When Ru on Al's site in α-Al2O3 [R-3c] (charge 0, spin 1/2, about C3 symmetry, nucleus: Al with 6 O at 1.84 to 2.02 Å, 2.67 Å from the atom with the most spin) is calculated with hybrid DFT (HSE06) (remark: the isotropic part lacks core polarization), the isotropic ²⁷Al HFCC is 1.76 MHz and the ²⁷Al dipolar hyperfine coupling b (A∥ = a_iso + 2b) is 0.89 MHz.

We ran DFT (r2SCAN) on Mg on Zn's site next to N on O's site in InGaZnO4 [P2/m] (with its cations ordered, on the O site with 2 Ga + 2 Zn neighbours at a mean 2.03 Å, net spin 1 μB at charge 0 and 0 μB at charge -1) (remark: the pair isn't bound at some charges; such energies were too low in their lab check) and found that its vertical optical transition energy for electron ionization at q = -1 is 1.55 eV and its vertical photoluminescence energy for hole capture at charge -1 is 0.25 eV.

We ran ωB97M-V/SMD//B3LYP-D4 with no outer waters on the aqueous conversion of [MoO2(C7H4O3)(OH)(H2O)]⁻ (distorted octahedral, singlet, ligand bound by 1 carboxyl O and 1 phenolic O) to [MoO3(C7H5O3)]⁻ (tetrahedral, singlet, ligand bound by 1 carboxyl O, protonated at phenolic O) (balanced by liquid water; ligand, in any protonation state: salicylate) (remark: not checked against measurements) and found that its ΔG⦵ at 25 °C is -5.2 kJ/mol.

We ran HSE06-D3(BJ)//r2SCAN+rVV10 on the reaction SiCl3CH3(g) → SiCl2CH3* + Cl* (dissociative adsorption; SiCl2CH3 goes to the C atom and Cl to the Si atom) at two bonded surface atoms (bare Si and bare C) on otherwise H-terminated 4H-SiC(112̄0) (1.07 nm² cell) (remark: r2SCAN+rVV10 missed its lab check on barriers) and found that its energy barrier relative to the adsorbed reactants is 0.44 eV, its ΔETS (vs. separated reactants) is -0.39 eV, its Ea,rev is 1.42 eV and its overall Ea (max. rise from any state to a later state) is 0.44 eV.

We ran DFT (r2SCAN) on substitutional Sb_Si at the coincidence-site interface of C54-structure TiSi₂(001) with TiN(111) terminated by N (most stable site, one solute atom per 1.38 nm², matched at 7:19 surface cells, rotated by 4.2°, TiN strained by -3.1% and -3.6%, with a the shortest axis and c the longest) (remark: an idealized interface, with no sites tried inside the TiN) and found that its closest Sb-Si separation at the solute atom is 2.69 Å, its closest Sb-Ti separation at the solute atom is 2.77 Å, its closest Sb-N separation at the solute atom is 3.33 Å, its QTAIM charge of the Sb solute is -0.32 e and its Voronoi volume of the Sb solute is 19.8 Å3.

When V_Si near the fully strained Si₀.₅Ge₀.₅/Si(001) heterointerface (2.1 Å into the Si0.5Ge0.5 from interface 1, at a site bonded to 1 Ge + 3 Si) is calculated with hybrid DFT (HSE06) (remark: one site in one model; this method missed its lab check), the vertical charge transition level above the Si₀.₅Ge₀.₅ VBM (charge 0 → -1) is 0.51 eV, the relaxation energy after the vertical transition from charge 0 to -1 is 0.16 eV, the vertical charge transition level above the Si₀.₅Ge₀.₅ VBM (charge -1 → 0) is 0.20 eV, the relaxation energy after the vertical transition from charge -1 to 0 is 0.15 eV and the mass-weighted displacement ΔQ between charge states 0 and -1 is 2.9 amu^½ Å.

We ran DFT (r2SCAN) on ZnS:Ca (33.3 cat%), layered hexagonal structure with the layers fixed flat (stress-free, one quasi-random Zn32Ca16S48 cell) (remark: not checked against measurements) and found that its cell parameter a is 4.230 Å and its lattice parameter c is 5.763 Å.

We ran harmonic transition-state theory on optB88-vdW//rev-vdW-DF2 on dissociation of adsorbed cyclo[CH₂CH₂CH₂CH₂CH₂] into cyclo[CH₂CH₂CH₂CH₂CH]* and H* on Rh(100) (remark: the same calculation in rev-vdW-DF2 missed its lab check on barriers) and found that its log₁₀ of the forward rate constant kf (s⁻¹) at 200 °C is 7.9, its log₁₀ of the forward rate constant kf (s⁻¹) at 300 °C is 8.8, its log₁₀ of the forward rate constant kf (s⁻¹) at 400 °C is 9.4, its 300 °C reverse rate constant per site at unit coverages, log10(k/s⁻¹) is 7.5 and its log10 of the reaction probability per gas-surface collision at 300 °C is -0.8.

We ran hybrid DFT (HSE06) on a Tc substitutional on Ti in antiferrodistortive strontium titanate (net spin 1 μB at charge +2 and 2 μB at charge +1) (remark: the carrier changes its orbital on the way; depends on the cell's size; may include a distortion of the host itself; such barriers missed their lab check, and real ones can be far lower) and found that its Marcus activation energy for electron capture by the defect in charge state +2 is 0.26 eV and its Marcus barrier height for hole trapping at the defect with charge +1 is 0.08 eV.

We ran LDA on r2SCAN+rVV10 geometries on a free-standing TiO₂(110) thin film (rutile, P42/mnm, 6 cation layers) (2×1 cell, bare, doped with 1 Al for Ti and 1 F for O per 38 Å² cell, dopants in the second cation layer) (remark: not checked against measurements) and found that its solution energy (taking up corundum and HF and giving off rutile TiO2 and H2O) is -0.585 eV per Al and its Δ(E_vac,near − E_vac,far) on doping (faces near to and far from the dopants) is -0.05 eV.

When C at an interstitial site near the interface between (0001)-oriented 4H-SiC and its Al₂O₃ overlayer (0.5 Å into the amorphous Al2O3 from interface 2, the C face, (000-1), of 4H-SiC against Al2O3, bonded to 1 C + 3 Si at charge +2, bonded to 2 Al + 1 C + 1 Si at charge -4) is calculated with TASK (remark: one site in one model; a metastable level in HSE06; includes a wider rearrangement of the stack; its depth differs with its charge; the same calculation in HSE06 missed its lab check), the (+2/+1) charge transition level above the VBM of 4H-SiC is 0.84 eV and the (+1/0) charge transition level above the VBM of 4H-SiC is 0.15 eV.

When the third transition state in the aqueous cleavage of the Si-As bond of SiF3-AsH2 (a cluster model of arsenic-doped silicon) by OH⁻ (3 further explicit waters, etchant at 1 mol/L, associative path; at this point: H transfer) is calculated with ωB97M-V/SMD//B3LYP-D4, the intrinsic atomic orbital partial charge on the central silicon atom is 2.10 e and the IAO charge on the leaving As is -0.71 e.

When the reaction Ni(iPr-dad)2* → Ni(CH3CH(CH3)NCHCHNC(CH3)CH3)(iPr-dad)* + H* on Al/Ni-terminated NiAl(110) precovered with 0.6 iPr-dad per nm² (1.64 nm² cell, iPr-dad: 1,4-diisopropyl-1,4-diazabutadiene) is calculated with rev-vdW-DF2 (remark: this method missed its lab check on clean surfaces' barriers), the ETS − EIS, with the adsorbed reactant as initial state is 0.79 eV and the ΔETS relative to the clean surface (gas-phase reference for both) is 0.14 eV.

When the recoil ejection of SiH3 from the surface of Si(110), with one H on each top Si atom, then modified (added H: 6.4 per nm²) (kick along the outward normal to the group SiH3 as a whole, which has 1 Si-Si bond to the surface and whose Si lies 1.36 Å below the highest atom, 1.25 nm² cell at 0 K, one trajectory after a recoil of 5.11 eV) is calculated with r2SCAN molecular dynamics, the vertical displacement of SiH₃ at 9.19 fs is 0.51 Å, the vertical displacement of SiH₃ at 19.71 fs is 1.04 Å, the vertical displacement of SiH₃ at 31.65 fs is 1.56 Å, the vertical displacement of SiH₃ at 44.49 fs is 2.02 Å, the vertical displacement of SiH₃ at 62.03 fs is 2.53 Å and the vertical displacement of SiH₃ at 84.03 fs is 3.04 Å.

When an O atom (bonded to 2 In and 1 Zn; 3.48 Å from the defect) at interstitial H (charge +1; as a hydroxyl; nearest metals Zn at 2.3 Å, Zn at 2.4 Å, In at 2.5 Å, In at 2.7 Å and Zn at 2.9 Å) in a-InZnO (In:Zn = 1:5) is calculated with HSE06 on r2SCAN geometries (remark: such values missed their lab check; a learned potential made the glass), the ¹⁷O NMR quadrupolar coupling parameter C_Q is 4.98 MHz.

When an In atom (with a share of the trapped electrons; neighbours O at 2.09, 2.12 and 2.16 Å; nearest metal Zn at 3.31 Å; 3.99 Å from the defect) at interstitial H (charge -1; as a hydroxyl; nearest metals Zn at 2.1 Å, Zn at 2.4 Å, In at 2.7 Å, In at 2.8 Å and In at 2.9 Å) in a-InZnO (In:Zn = 2:1) is calculated with DFT (r2SCAN) (remark: not checked against measurements; a learned potential made the glass; it may ionize in a larger cell; metals trap two of the electrons, and in HSE06 such forms are almost never as stable as charge +1; without the cell's charged background, about 0.2 eV higher per unit of positive charge; with the core hole its sign may differ), the initial-state In 1s core-level shift (CLS) from the mean In binding energy in the defect-free film is 0.17 eV and the defect-induced initial-state shift in the In 1s binding energy of the same atom is -0.14 eV.

When the etch reaction GaF3(s) + HBr(g) → GaF2Br(g) + HF(g) of bulk GaF₃ crystal [R-3c] is calculated with ωB97M-V//r2SCAN+rVV10 (remark: only r2SCAN+rVV10 has a lab check's verdict), the net reaction energy per atom removed is 2.18 eV.

We ran r2SCAN+rVV10 on the S_O substitutional defect near the interface of amorphous HfO₂ on 1L WS₂ (0.7 Å into the amorphous HfO2 from interface 1, at a site bonded to 2 Hf) (remark: one site in one model; not converged with the cell's size; the same calculation in HSE06 missed its lab check) and found that its +2/0 transition energy above the valence-band top of single-layer WS₂ is 0.50 eV.

We ran harmonic transition-state theory on r2SCAN+rVV10//rev-vdW-DF2 on the N(CH₃)₂* → CH₃NCH₂* + H* step on Al-terminated D0₂₃-ZrAl₃(110) (remark: the same calculation in rev-vdW-DF2 missed its lab check on barriers) and found that its log₁₀ of the forward rate constant kf (s⁻¹) at 200 °C is -3.0, its log₁₀ of the forward rate constant kf (s⁻¹) at 300 °C is -0.1, its log₁₀ of the forward rate constant kf (s⁻¹) at 400 °C is 1.9 and its 300 °C reverse rate constant per site at unit coverages, log10(k/s⁻¹) is 8.2.

When a bilayer of SnSSe (S-Sn-Se from the bottom) on SnSSe (Se-Sn-S from the bottom) in AcB CbA stacking (sites lettered from the bottom, anions in capitals) is calculated with r2SCAN+rVV10 (remark: not checked against measurements), the spacing of the atomic planes bounding the van der Waals gap is 3.089 Å, the interlayer shear mode of rigid layers is 15.2 cm-1 and the LB mode frequency (rigid-layer approximation) is 28.5 cm-1.

When In on Zr's site in monoclinic ZrO2 [P21/c] (charge +1, spin 1, about C1 symmetry, nucleus: O with 3 Zr at 2.05 to 2.18 Å, 2.7 Å from the atom with the most spin) is calculated with r2SCAN on HSE06 geometries (remark: a lower, rearranged state exists; in a test radical the isotropic part was over 25% off the all-electron value), the Fermi contact hyperfine coupling a_iso of ¹⁷O is -8.37 MHz and the A_dip(¹⁷O) (A∥ = A_iso + 2A_dip) is -8.15 MHz.

When the reaction Ge-O + CH3OH → Ge-OCH3 + H-O of one molecule with one Ge-O bond in GeO₂ in the amorphous state (at one 1.74 Å bond picked as typical, with the attacked Ge bonded to 4 O, and the leaving O to 2 Ge at an angle of 126° to the bond) is calculated with PBE0-D3(BJ) on r2SCAN+rVV10 geometries (remark: barely checked against measurements; a learned potential made the glass; other bonds change too; probably about 0.2 eV too low, to judge by coupled cluster on molecules; the highest of 2 saddles; includes the molecule's move from another atom, where it may react more easily), the reaction barrier measured from the molecule's most stable state beside the bond is 1.49 eV.

We ran harmonic transition-state theory on rev-vdW-DF2 on the reaction AlH(CH3)2* → AlH(CH3)* + CH3* on Al-terminated γ-TiAl(110) precovered with 8.8 Cl per nm² (1.37 nm² cell) (remark: this method missed its lab check on clean surfaces' barriers; the layer has a lower arrangement that the search missed; the surface itself rearranges; counts from the reactant's rearranged layer; the top may be too high, as its layer is in a higher form than the reactant's; the search may have missed a lower arrangement of the layer; may include a further rebuilding of the surface; the layer is metastable) and found that its log₁₀ of the reaction probability per gas-surface collision at 300 °C, without blocking by the layer is -0.1.

When the reaction Zr(Me2amd)* + 3 F* → Zr vacancy + ZrF3(Me2amd)(g) (Me2amd = N,N'-dimethylacetamidinate) at a top Zr atom (originally bonded to 6 F; already out on the surface, 6.4 Å from its lattice site) on fluorinated (1̄11)-oriented slab of monoclinic ZrO₂ with 18.0 × 10¹⁴ fluorine atoms per cm² (in a rebuilt form of the surface, 1.33 nm² cell) is calculated with HSE06-D3(BJ)//r2SCAN+rVV10 (remark: not checked against measurements; includes a rearrangement of the surface; the surface has many rebuilt forms, and lower ones may exist; the surface is metastable, as it has a lower form), the ΔE_des of the etch product is 3.03 eV.